First-principles data

Q: What does HSE06 ΔSCF on r2SCAN geometries give for an In atom (neighbours O at 2.07, 2.10, 2.13, 2.15 and 2.17 Å; nearest metal Ga at 3.02 Å; 2.26 Å from the defect) at an O vacancy (charge +2; the missing O was bonded to 1 In, 1 Ga and 1 Zn; nearest metals Zn at 2.0 Å, In at 2.3 Å, Ga at 2.9 Å, Zn at 3.2 Å and Ga at 3.3 Å) in low-density non-crystalline InGaZnO4 (mass density 4.75 g/cm³) (remark: not checked against measurements; a learned potential made the glass; without the cell's charged background, about 0.2 eV higher per unit of positive charge)?
A: The In 3d XPS binding energy shift vs. the mean over In atoms in the defect-free film is 0.56 eV.